PBEsol+D3(BJ) gives Ge2H8N2 (#14) (remark: doubtful) a reciprocal of the direction-averaged inverse hole effective mass of 2.860 m_e.

AM05 gives Ti2Co3Al3 (P4mm) a density of states within about 0.2 eV of the Fermi energy of 0.601 states/eV per atom.

LDA gives PAt3 (#148) (-0.75% (0001) biaxial strain) a calculated minimum direct band gap of 1.345 eV.

r²SCAN gives Na5H4F (#166) ((0001)-plane biaxial strain: +1%, cell clamped out of plane) a reciprocal of the direction-averaged inverse hole effective mass of 2.400 m_e, a strain energy of 0.632 meV atom⁻¹ and a mean in-plane stress (negative in compression) of 0.748 GPa.

MVS predicts that In3Al2GaN5As (#8) (uniaxial ε_[010] = -1.5%, ε⊥ = 0) has a density of states within about 0.4 eV of the Fermi energy of 0.072 states/eV per atom.

v2-sregTM gives MnPd5As (P4/mmm) (-3% biaxial strain in the (001) plane) (remark: not the ground state) a calculated bandgap energy of 0.00 eV.

PBEsol gives KPdF6 (R-3m) (-2.4% uniaxial strain along [1-100]) a density of states within about 0.2 eV of the Fermi energy of 1.130 states/eV per atom, a strain energy of 1.188 meV atom⁻¹ and a uniaxial normal stress (compression negative) of -0.893 GPa.

HSEsol gives AgCo4Ni3 (#156) (-0.75% (0001) biaxial strain) (remark: doubtful: the run may have ended in a false, metastable or unconverged electronic or spin state) a net magnetization of 1.31 Bohr magnetons per atom.